compound; symmetry; case; functional; remark; magnetic moment per atom [μB per atom]
NbCo4Al3; I4/mmm; +2% biaxial strain in the (001) plane; DFT (PBEsol); -; 0.3
Co3Pd2; R-3m; spins alternating (11-20) planes; r2SCAN meta-GGA; -; 0.0
Pu2Co; P-62m; +1.2% biaxial strain in the (0001) plane; r2SCAN meta-GGA; doubtful: it relaxed to a cell whose proportions differ from the given one's by over 8%; 3.5
Ti2Ta2CoAl7; Imm2; -; MS0; -; 0.1
TiCuAl; Imma; -; OFR2; -; 0.4
mu-Mo6Co7; -; -; HSE06 hybrid DFT; -; 1.1
CaMnSb2; P4/nmm; +3% biaxial strain in the (001) plane, other dimensions held; TASK; -; 0.0
MnPd4CuGa2; P4/mmm; at 1.5 GPa; DFT (PBEsol); -; 0.0
Fe12Ga2SiGe; I4/mmm; spins ferromagnetic; optPBE-vdW; -; 1.4
TiCo5Al4; P4/mmm; +2% uniaxial strain along [110]; r2SCAN meta-GGA; doubtful; 0.1
Fe7Mo6 mu phase; -; -; mBEEF; -; 0.8
NpIr2Si2; P4/nmm; -; vdW-DF-cx; not the ground state; 0.7